r2SCAN with HSE06 band edges predicts that the Al$_{Ge}$ defect in trigonal K$_{2}$GeF$_{6}$ (growth conditions most conducive to defect formation) (remark: further charges may be stable) has a formation energy (charge 0, Fermi level at VBM) of 0.14 eV. r2SCAN+rVV10 with HSE06 band edges gives the Nb$_{W}$ defect in WO$_{8}$P$_{2}$ in C2/m (growth conditions most conducive to defect formation) (remark: further charges may be stable) a formation energy (charge 0, Fermi level at VBM) of 1.62 eV and a formation energy (charge -1, Fermi level at VBM) of 3.26 eV. r2SCAN with HSE06 band edges gives W vacancy in Sr3WN4 in Pmn21 (in the growth that favours it most) a formation energy (charge +2, Fermi level at VBM) of 1.71 eV. r2SCAN with HSE06 band edges predicts that the Co$_{Zn}$ defect in Sc$_{2}$ZnO$_{4}$ spinel (growth conditions most conducive to defect formation) (remark: further charges may be stable) has a formation energy (charge 0, Fermi level at VBM) of 0.27 eV. r2SCAN with HSE06 band edges predicts that the Mg$_{Cu}$ defect in chalcopyrite CuBSe$_{2}$ in I$\bar{4}$2d (growth conditions most conducive to defect formation) has a formation energy (charge -1, Fermi level at VBM) of 4.42 eV. r2SCAN with HSE06 band edges gives S on F's site in Ba2Y(CO3)2F3 in Pbcn (site 8d at 0.09 0.15 0.58, in the growth that favours it most) (remark: further charges may be stable) a formation energy (charge +2, Fermi level at VBM) of -1.01 eV and a formation energy (charge +1, Fermi level at VBM) of -0.11 eV. r2SCAN+rVV10 with HSE06 band edges gives the Zr$_{i}$ defect in Mo$_{2}$ZrO$_{8}$ in C2/m (growth conditions most conducive to defect formation) a formation energy (charge +4, Fermi level at VBM) of -8.01 eV, a formation energy (charge +3, Fermi level at VBM) of -5.10 eV and a formation energy (charge +1, Fermi level at VBM) of 1.66 eV. r2SCAN with HSE06 band edges predicts that the O$_{i}$ defect in Sc$_{3}$YO$_{6}$ in Ia$\bar{3}$ (growth conditions most conducive to defect formation) has a formation energy (charge +2, Fermi level at VBM) of 1.07 eV.